DFT results

Formula, Symmetry, System, Theory, Remark, Net moment [μB/atom]
TiAu, Pm-3m, on the lattice of TiZn, GGA-PBE, doubtful, 0.4
Na2NiSiO4, Pc, -, PBE+U, -, 0.2